First-principles data

hexagonal La₂O₃(0001), clean at the outset, after O→Cl exchange of 1.7 O per nm² with 2 Cl per O removed (1.20 nm² cell) was studied in rev-vdW-DF2//r²SCAN+rVV10, where its shift of the vacuum level from the unmodified surface (against the potential deep in the slab) equals 1.16 eV.
gaseous GaMe3 (name: trimethylgallium (TMGa)) was studied in binary-encounter-Bethe (BEB) theory on G0W0 levels//ωB97X-D3(BJ) (remark: not checked against measurements), where its total electron-impact ionization cross section at 10 eV equals 0.0480 Å², its total electron-impact ionization cross section at 12 eV equals 0.564 Å², its total electron-impact ionization cross section at 15 eV equals 1.85 Å², its total electron-impact ionization cross section at 20 eV equals 4.99 Å², its total electron-impact ionization cross section at 30 eV equals 9.23 Å² and its total electron-impact ionization cross section at 50 eV equals 12.5 Å².
an individual Cr atom on the (110) surface of Cu was studied in RPBE (remark: the same calculation in r2SCAN+rVV10 missed its lab check on metal adatoms), where its adsorption energy from the free atom (negative if bound) equals -2.268 eV.
the bond-breaking step RuOF4* → RuF4* + O* on aluminum-precovered ruthenium (0001), 13.8 Al nm⁻² (surface cell area 1.02 nm²) was studied in RPBE//rev-vdW-DF2 (remark: no saddle, as the path falls straight to the products; further bonds break past the saddle; the top lies below the separated reactants or products), where its energy of the proposed path's top relative to the gas-phase reactant equals -6.42 eV.
the reactant complex of the gas-phase abstraction Ir(cod)Cp + H → Ir(cyclo[CH2CH2CHCHCH2CHCHCH])Cp + H2 (doublet; cod: 1,5-cyclooctadiene) was studied in ωB97X-D3(BJ), where its entropy at 298 K and 1 bar relative to the separated reactants equals -76.0 J/(mol K), its Ir-H distance (additional bond between the two reactants) equals 1.59 Å, its Ir-H Mayer bond order (additional bond between the two reactants) equals 0.91, its total Hirshfeld charge on the first reactant's atoms equals 0.06 e and its net spin population on the first reactant's atoms equals 0.98.
the reaction SiHCl3* → SiHCl2* + Cl* on Si-terminated Mo3Si(110) precovered with 3.7 PF3 per nm² (1.35 nm² cell) was studied in optB88-vdW//rev-vdW-DF2 (remark: the same calculation in rev-vdW-DF2 missed its lab check on clean surfaces' barriers; a lower path, on which other bonds change too, may exist; any barrier to entering the layer is left out), where its energy of the transition state relative to the gas-phase reactant equals -0.01 eV.
The band of the bend of OH bonded to Si (the highest in wavenumber of 3 such; one mode per cell) at the reacting site before the step O-H* + SiMe3(OEt) → O-SiMe2(OEt)* + CH4 on amorphous SiO₂ with 4.1 OH/nm² (1.5 nm² cell) was studied in rev-vdW-DF2 (remark: such values missed their lab check in r2SCAN+rVV10; one small patch, and a learned potential made the glass), where its harmonic wavenumber equals 1143 cm-1.
Within ωB97M-V//ωB97X-D3(BJ), the gas-phase oxidative-addition pathway from RuH₂(PF₃)₃ + Si₂H₆ to RuH₂(SiH₃)₂(PF₃)₃ is found to have a Eckart tunneling factor at the highest transition state (100 °C) of 1, a Eckart tunneling factor at the highest transition state (200 °C) of 1, a Eckart tunneling factor at the highest transition state (300 °C) of 1 and a Eckart tunneling factor at the highest transition state (400 °C) of 1.
Within PBEsol (partly with r²SCAN force constants) + T-matrix and Boltzmann transport, Mg_Zn in ZnInGaO₄ (#160) (ordered model, neutral, 1e20 defects/cm³) (remark: the same calculation in r2SCAN missed its lab check; the real, disordered material conducts heat much less well) is found to have a lattice thermal conductivity at 300 K (along c) of 16.3 W/(m K).
Within HSE06-D3(BJ)//r²SCAN+rVV10, the ligand transfer F* + Ga(CH3)3 → CH3* + GaF(CH3)2, which hands CH3 to a top La atom (originally bonded to 9 F) on (0001) LaF₃ surface (1.33 nm² cell) (remark: r2SCAN+rVV10 missed its lab check on barriers; a higher saddle may lie on the way; a lower path may exist) is found to have an activation barrier (from the adsorbed state) of 1.79 eV, a transition-state energy (relative to the separated reactants) of 0.69 eV and a reverse barrier (from the adsorbed products) of 0.13 eV.
lead atom replacing selenium in a free-standing 2H-MoSe₂ monolayer was studied in r²SCAN+rVV10 (remark: such values missed their lab check), where its transition level above valence band (+1/0) equals 0.13 eV, its transition level below conduction band (+1/0) equals 1.44 eV, its transition level relative to the vacuum level (+1/0) equals -5.45 eV, its transition level above valence band (0/-1) equals 1.21 eV, its transition level below conduction band (0/-1) equals 0.36 eV and its transition level relative to the vacuum level (0/-1) equals -4.37 eV.
Within ωB97X-D3(BJ), the transition state of the gas-phase protolysis NbCp(CO)4 + HCl → NbCl(CO)4 + CpH (singlet path) is found to have a Nb-C distance (breaking bond) of 2.40 Å, a Nb-C Mayer bond order (breaking bond) of 1.61, a H-Cl distance (breaking bond) of 1.87 Å, a H-Cl Mayer bond order (breaking bond) of 0.32, a Nb-Cl distance (forming bond) of 3.37 Å and a Nb-Cl Mayer bond order (forming bond) of 0.32.
Within PBEsol at r²SCAN's lattice, O on C's site next to O on C's site in C (Fd-3m) (charge +1, Cs symmetry, atom: the defect's O with the shorter distance to its nearest C, with 2 C as neighbours) is found to have a single-atom (Einstein) wavenumber (stiffest axis, with all other atoms held, 96-site cell, one k-point) of 829 cm-1.
The Sr_Hf-C_O associate in ferroelectric orthorhombic HfO₂ (charge -1, at a 3-fold site of O, C1 symmetry, atom: the defect's C, with 1 O, 3 Hf and 1 Sr as neighbours) was studied in r2SCAN meta-GGA, where its single-atom (Einstein) wavenumber (stiffest axis, with all other atoms held) equals 806 cm-1, its single-atom (Einstein) wavenumber (middle axis, with all other atoms held) equals 659 cm-1 and its single-atom (Einstein) wavenumber (softest axis, with all other atoms held) equals 405 cm-1.
Sb on Ga's site in zinc-blende GaP (F-43m) (charge +2, atom: P with 3 Ga at 2.41 Å and 1 Sb at 2.49 Å, 2.5 Å from the defect) was studied in r2SCAN meta-GGA, where its Bader charge of P (ground state) equals -0.69 e and its change in the Bader charge of P (from the perfect crystal) equals 0.11 e.
An In atom (bonded to 5 O; 3.90 Å from the defect) at an O vacancy holding two H (charge 0; as two H on metals; the missing O was bonded to 2 In and 1 Zn; nearest metals Zn at 2.0 Å, In at 2.2 Å, In at 2.5 Å, Zn at 2.7 Å and In at 3.5 Å) in amorphous indium-zinc oxide (5:1 In:Zn) was studied in r2SCAN meta-GGA (remark: not checked against measurements; a learned potential made the glass; includes a lasting rearrangement of the glass; with the core hole its sign may differ), where its initial-state In 1s binding-energy shift (relative to its element's mean in the defect-free film) equals -0.03 eV and its initial-state In 1s binding-energy shift (relative to the same atom without the defect) equals 0.10 eV.